First-principles data

Crystal & Symmetry & System & Method & Remark & Result \\
\hline
monoclinic AlSc4YN6 & Cm, monoclinic & neutral point defect V_Sc (site 4 of 4), 24-atom cell & DFT-PBEsol & doubtful: the moment doesn't fit the electron count, so bands are partly filled on this k-mesh & calculated widest DOS gap near the Fermi level EF 0.676 eV; calculated ε(lowest unoccupied) − ε(highest occupied) 0.000 eV \\
hexagonal Sn4Ga2Mn6Y & P6/mmm, hexagonal & point defect Cd_Sn (8-fold site), 1 in 12 & SevenNet-l3i5 (machine-learned potential) & - & substitution energy 0.8 eV \\
trigonal Zr4HfSe7Te3 & P3m1, trigonal & neutral point defect V_Se (site 2 of 7), 45-atom cell, from the pure elements & HSE06+D3(BJ) & doubtful: it includes the strain energy of another functional's geometry & defect formation energy 4.5 eV \\
CoNiSi & Pnma & (110) surface, 7.3 Å film & HSE03 & - & calculated electronic band gap 0.0 eV \\